DFT results

According to DFT (r2SCAN), a ZnMoF6(11-20) slab in #148 (thickness t = 5.2 Å) has a surface formation energy of 0.52 J/m². According to DFT (r2SCAN), a Ti2NbAl3(10-10) slab in #164 (thickness t = 7.8 Å) has a surface formation energy of 2.03 J/m².